Calculated properties

With hybrid DFT (HSE06), we obtain for monoclinic F6InSb [C2/m] (under uniaxial strain of -1.5% in the [100] direction) a CBM effective mass of 0.52 m_e.